DFT results

* CdIn2SiAs3P (Cm, #8): PET-OMAD-S (machine-learned potential) Hill-averaged shear modulus GH 29.03 GPa, E_VRH 75.39 GPa, maximum phonon frequency at Γ (simulation cell) 430.8 1/cm, mixing energy relative to CdIn2SiAs4 and CdIn2SiP4 in the I-42m structure 1.905 meV atom⁻¹, VRH Poisson's ratio 0.298, polycrystalline P-wave velocity 4.428 km s⁻¹
* TaWAl2 (Pm, #6): EAM (force field) (remark: doubtful: it relaxed to a cell whose proportions differ from the given one's by over 8%) Hill-averaged shear modulus GH 35.63 GPa, E_VRH 97.62 GPa, VRH Poisson's ratio 0.370, polycrystalline P-wave velocity 4.202 km s⁻¹, shear sound speed (polycrystalline) 1.909 km s⁻¹, Debye temperature from elastic constants 245.5 K
* Zr4NiGa (I422, #97): MACE-MPA-0 (machine-learned potential) Hill-averaged shear modulus GH 32.07 GPa, E_VRH 87.03 GPa, elastic modulus C11 139.2 GPa, elastic modulus C12 97.47 GPa, elastic modulus C13 76.98 GPa, elastic modulus C33 134.1 GPa
* CsKTe (R-3m, #166): LDA Hill-averaged shear modulus GH 5.08 GPa, E_VRH 13.58 GPa, elastic modulus C11 19.64 GPa, elastic modulus C12 9.77 GPa, elastic modulus C13 11.08 GPa
* Cs3GaF6 (P-1, #2): PBEsol Hill-averaged shear modulus GH 5.90 GPa, E_VRH 16.71 GPa, maximum phonon frequency at Γ (simulation cell) 501.8 1/cm, VRH Poisson's ratio 0.417, polycrystalline P-wave velocity 2.952 km s⁻¹, shear sound speed (polycrystalline) 1.115 km s⁻¹
* Nb4V2Mo3 (P-3m1, #164): MACE-MPA-0 (machine-learned potential) Hill-averaged shear modulus GH 50.21 GPa, E_VRH 139.8 GPa, elastic modulus C11 282.6 GPa, elastic modulus C12 171.3 GPa, elastic modulus C13 195.1 GPa, elastic modulus C33 259.4 GPa
* Ni9CuAg2 (C2/m, #12): MACE-MPA-0 (machine-learned potential) Hill-averaged shear modulus GH 70.50 GPa, E_VRH 186.5 GPa, maximum phonon frequency at Γ (simulation cell) 268.0 1/cm, mixing energy relative to Ni3Cu and Ni3Ag in the R-3m structure 6.220 meV atom⁻¹, VRH Poisson's ratio 0.323, polycrystalline P-wave velocity 5.424 km s⁻¹
* ScTiCo4Al2 (P4/mmm): MACE-MPA-0 (machine-learned potential) Hill-averaged shear modulus GH 94.51 GPa, E_VRH 239.7 GPa, elastic modulus C11 305.6 GPa, elastic modulus C12 92.01 GPa, elastic modulus C13 121.1 GPa, elastic modulus C33 269.1 GPa
* Ca2PI (R-3m): PET-OMAD-S (machine-learned potential) Hill-averaged shear modulus GH 21.21 GPa, E_VRH 52.61 GPa, elastic modulus C11 70.60 GPa, elastic modulus C12 19.38 GPa, elastic modulus C13 19.14 GPa, elastic modulus C33 50.73 GPa
* BeCu2SiTe4 (I-42m): PBEsol Hill-averaged shear modulus GH 29.79 GPa, E_VRH 76.94 GPa, elastic modulus C11 86.86 GPa, elastic modulus C12 47.94 GPa, elastic modulus C13 48.65 GPa, elastic modulus C33 89.74 GPa
* Hf2CN4 (P-3m1, #164): PET-MAD-S 1.6 (machine-learned potential) Hill-averaged shear modulus GH 39.57 GPa, E_VRH 110.5 GPa, elastic modulus C11 233.7 GPa, elastic modulus C12 162.6 GPa, elastic modulus C13 110.4 GPa, elastic modulus C33 362.3 GPa
* Sr2GaGe (Amm2, #38): PET-MAD-S 1.6 (machine-learned potential) Hill-averaged shear modulus GH 29.34 GPa, E_VRH 70.10 GPa, VRH Poisson's ratio 0.195, polycrystalline P-wave velocity 4.171 km s⁻¹, shear sound speed (polycrystalline) 2.568 km s⁻¹, Debye temperature from elastic constants 272.6 K
* CsKRb2Li4Te4 (I4mm, #107): PBEsol Hill-averaged shear modulus GH 10.74 GPa, E_VRH 27.10 GPa, maximum phonon frequency at Γ (simulation cell) 320.1 1/cm, mixing energy relative to CsRbLi2Te2 and KRbLi2Te2 in the P4mm structure 1.637 meV atom⁻¹, VRH Poisson's ratio 0.262, polycrystalline P-wave velocity 2.932 km s⁻¹
* alpha-cristobalite germanium dioxide (P4_12_12, #92): r2SCAN Hill-averaged shear modulus GH 23.20 GPa, E_VRH 47.49 GPa, elastic modulus C11 41.71 GPa, elastic modulus C12 1.00 GPa, elastic modulus C13 6.88 GPa, elastic modulus C33 36.57 GPa [observed: GeO2 (amorphous, glass): Young's modulus = 43.3 GPa; GeO2 (amorphous, vitreous): shear modulus = 18.1 GPa (298 K)]
* K2AuF (R-3m): SevenNet-l3i5 (machine-learned potential) Hill-averaged shear modulus GH 7.11 GPa, E_VRH 17.40 GPa, elastic modulus C11 19.65 GPa, elastic modulus C12 8.37 GPa, elastic modulus C13 4.88 GPa, elastic modulus C33 19.22 GPa
* In2Al4N3As3 (P3m1, #156): PET-MAD-S 1.6 (machine-learned potential) Hill-averaged shear modulus GH 39.36 GPa, E_VRH 103.6 GPa, elastic modulus C11 132.4 GPa, elastic modulus C12 60.29 GPa, elastic modulus C13 68.93 GPa, elastic modulus C33 205.3 GPa